DFT results

* dissociative electron attachment to gas-phase Si(SiH₃)Cl₂ yielding Si(SiH₃)Cl⁻ + Cl: r2SCAN-D4//ωB97X-D3(BJ) (remark: not checked against measurements) thermochemical threshold E_th(0 K) 2.00 eV
* RuAl (space group No. 221), freestanding [100]-oriented nanowire, 0.95 nm in diameter,, 16 atoms per unit cell, composition Al₈Ru₈: r2SCAN meta-GGA (remark: not checked against measurements; magnetic here, unlike the bulk, perhaps spuriously) energy per atom relative to the bulk crystal at 0 K 0.960 eV atom⁻¹, surface excess energy based on nominal area at 0 K 2.76 J/m²